First-principles data

formula & space group & system & expt. & functional & remark & result \\
\hline
Al$_{2}$S$_{3}$ & Pbcn, no. 60 & - & Al2S3 (wurtzite, P63mc): density 2.55 g/cm³ & hybrid DFT (HSE06) & - & D$_{calc}$ 2.986 g/cm³; average distance from each atom to its closest neighbor 2.363 Å; lattice parameter a 8.819 Å; b 6.073 Å; unit-cell parameter c 6.235 Å; average distance from the Al site to its 6 nearest neighbors 2.425 Å \\
Bi$_{3}$SbO$_{8}$ & P-1, no. 2 & - & - & DFT (r2SCAN) & - & E$_{form}$ -1.3 eV/atom \\
HfNbVN$_{3}$ & Cm, no. 8 & - & - & DFT-PBEsol & - & E$_{form}$ -1.3 eV/atom \\
SrIn$_{2}$PbCl$_{6}$ & R3, no. 146 & - & - & PET-MAD-S 1.6 (machine-learned potential) & - & lowest q = 0 optical phonon frequency ν$_{opt}$ (minus sign if imaginary) 30.40 cm^-1 \\
chalcopyrite ZnSiN$_{2}$ & - & - & - & DFT (LDA) & - & E$_{form}$ -1.2 eV/atom \\
Hg$_{3}$Zn$_{3}$Se$_{3}$STe$_{2}$ & Cm, no. 8 & - & - & Stillinger-Weber (force field) & - & bulk modulus K 61 GPa \\
BaSrYAsO6 & F-43m & - & - & DD-PBE0 & - & calculated lowest direct bandgap 6.389 eV \\
MgAgP & P4/nmm & - & - & DFT (LDA) & - & lowest q = 0 optical phonon frequency ν$_{opt}$ (minus sign if imaginary) 64.78 cm^-1 \\
Rb3AsSe4 & I-43m & - & - & BEEF-vdW & - & volume 38 A^3/atom \\
RbIF6 & R-3m & - & - & optB88-vdW & - & elastic constant C$_{44}$ -0.58 GPa \\
NbGa & Cmcm & -0.5% biaxial strain in the (010) plane & - & DFT (LDA) & doubtful: the average over energy may be far from the value at the Fermi level itself, and can even change the other way & D(E) averaged from about 0.2 eV below to about 0.2 eV above E$_{F}$ 0.258 states/eV per atom \\
Mg3ZnSe4 & P-43m & - & - & rMGGAC & - & hole conductivity effective mass (directional harmonic mean) 0.567 mₑ \\
HfMoSi & Ima2, no. 46 & - & - & PET-OMat-S (machine-learned potential) & - & lowest q = 0 optical phonon frequency ν$_{opt}$ (minus sign if imaginary) 113.7 cm^-1 \\
ScYSe3 & P21/m & - & - & hybrid DFT (HSE06) & - & volume 27 A^3/atom \\
CaMnCr4Se8 & F-43m & - & - & DFT (r2SCAN) & - & m$_{e}$* 0.38 mₑ \\
CaBiO$_{3}$ & R3, no. 146 & at 10 GPa & - & DFT (r2SCAN) & - & lowest q = 0 optical phonon frequency ν$_{opt}$ (minus sign if imaginary) 114.3 cm^-1; average high-frequency dielectric constant 4.741; static refractive index n(0) averaged over directions 2.177 \\